First-principles data

| compound | theory | remark | shortest Cu-Cu distance [Å] |
|---|---|---|---|
| Σ11 (441)/(-2-25)[1-10] asymmetric tilt grain boundary in fcc Cu | r2SCAN | a lower structure may exist; may depend on the cell's size | 2.35 |